DFT results

[r2SCAN+rVV10//rev-vdW-DF2] adsorbed NH₂ on Mo(321) with preadsorbed CH₂CHCH₂ at 2.7 per nm², cell cross-section 1.11 nm^2 (remark: the same calculation in rev-vdW-DF2 missed its lab check on clean surfaces): formation energy relative to NH₃(g) and H₂(g) = -1.46 eV, E_ads − E_ads(clean surface), positive if weaker = 0.41 eV